First-principles data

H-covered Cu(111) at a coverage of 27.3 H atoms/nm², starting from the clean surface, surface area of 0.66 nm² per cell
functional: rev-vdW-DF2//r²SCAN+rVV10
remark: a rebuilt layer, which a real surface needn't reach; r2SCAN+rVV10 missed its lab check on level shifts
work function: 4.84 eV
ΔΦ relative to the unmodified surface: -0.22 eV

otherwise hydrogen-covered (000$\bar{1}$) face of 4H-SiC with bilayer steps, reaction Br* + H* → HBr(g) (recombinative desorption) at two neighbouring atoms of a step's edge (Si-Br and Si-H), A = 2.62 nm² per surface cell
functional: HSE06-D3(BJ)//r²SCAN+rVV10
remark: not checked against measurements
reaction energy to the adsorbed products, before desorption: 4.02 eV

gaseous InF2I, name: difluoroiodoindium
functional: binary-encounter-Bethe (BEB) theory on Hartree-Fock orbitals with an ωB97M-V threshold
remark: not checked against measurements
k$_{ion}$ (Maxwellian electrons, k$_{BT}$ = 2 eV): 2.1e-16 m³/s
k$_{ion}$ (Maxwellian electrons, k$_{BT}$ = 3 eV): 1.8e-15 m³/s
k$_{ion}$ (Maxwellian electrons, k$_{BT}$ = 5 eV): 1.2e-14 m³/s
k$_{ion}$ (Maxwellian electrons, k$_{BT}$ = 10 eV): 6.3e-14 m³/s

nickel interstitial in amorphous Si$_{3}$N$_{4}$, ground-state site in each structural model, averaged over models
functional: PBEsol on r²SCAN geometries
remark: not checked against measurements; a learned potential made the glass; the guest binds to a flaw of the glass in some cells; this method may prefer other sites
donor level (1+/0) above E$_{v}$: 1.05 eV

amorphous indium gallium zinc oxide (In:Ga:Zn = 5:1:6 in atomic ratio) with interstitial oxygen, at a site where it rests at charge 0 as a peroxide ion, with O bonded to Zn at 1.97 Å, Zn at 1.99 Å, and O bonded to In at 2.15 Å, In at 2.24 Å, Fermi level at the conduction band minimum, against ½O2
functional: DD-PBE0
remark: a learned potential made the glass; not checked against measurements, and a related check on crystals missed; a single hole may be bound too weakly; one site in one model
formation energy of the defect in the -1 charge state: 0.58 eV

the (10-12)[1-210] symmetric tilt grain boundary in hcp Os
functional: RPBE
remark: the same calculation in r2SCAN missed its lab check
grain boundary energy: 1.193 J m-2

amorphous InGaZnO4 (cooled at 270 K/ps), Zn atom (with a share of the trapped electrons; neighbours O at 1.96, 2.03 and 2.26 Å; nearest metal Zn at 2.76 Å; 1.49 Å from the defect) at an O vacancy (charge 0; the missing O was bonded to 2 In and 2 Zn; nearest metals Zn at 1.5 Å, Zn at 1.9 Å, In at 1.9 Å, In at 2.4 Å and Ga at 3.5 Å)
functional: r²SCAN ΔSCF
remark: not checked against measurements; a learned potential made the glass
E$_{B}$(Zn 2p) − ⟨E$_{B}$(Zn 2p, defect-free film)⟩: 0.22 eV

gas-phase dissociative electron attachment e⁻ + Rh(allyl) → Rh⁻ + allyl
functional: r²SCAN-D4//ωB97X-D3(BJ)
remark: not checked against measurements; an atom's spin-orbit lowering may be too small
0 K thermochemical limit for the reaction: 1.98 eV

C at the 52.2° Σ75 (3 $\bar{4}$ 0)/(2 $\bar{1}$1 10) asymmetric GB in bcc W, lowest-lying configuration found, 2.66 solute atoms nm⁻²
functional: PBEsol + Landauer transport
remark: the same calculation in r2SCAN missed its lab check on pure metals' clean boundaries
change in specific resistance relative to the clean grain boundary: 0.073 fΩ m²
AR: 1.55 fΩ m²
R̄ (incident from (3 $\bar{4}$ 0) grain): 57.8 %
R̄ (incident from (2 $\bar{1}$1 10) grain): 58.3 %
G/A (Landauer): 0.3747 ×10¹⁵ S/m²

otherwise H-saturated Si(110) surface, band of the Si-H stretch of SiH bonded to three Si (3 modes per cell) at the reacting site before the step SiH2Cl* → SiH* + HCl(g) (at two bonded surface atoms (Si-SiH2Cl and Si-H)), in-plane cell area of 1.3 nm²
functional: r²SCAN+rVV10
harmonic wavenumber of the lowest mode in the band: 2133 1/cm
maximum harmonic wavenumber among the band's modes: 2170 1/cm

Zr$_{2}$Ni$_{2}$Sn (P4/mbm, No. 127)
functional: TASK
remark: not checked against measurements; the lattice has imaginary phonons at 295 K in one or more functionals
resistivity–mean free path product for transport along a, constant-λ approximation: 39.6 ×10⁻¹⁶ Ω m²
ρ₀λ product along c (constant mean free path approximation): 7.90 ×10⁻¹⁶ Ω m²
orientation-averaged ρ₀λ figure of merit in the constant-mean-free-path approximation: 16.9 ×10⁻¹⁶ Ω m²

gas-phase ion-pair formation e⁻ + WO(OMe) → W(OMe)⁺ + O⁻ + e⁻
functional: PBE0-D3(BJ)//ωB97X-D3(BJ)
remark: not checked against measurements
0 K thermochemical limit for the reaction: 13.20 eV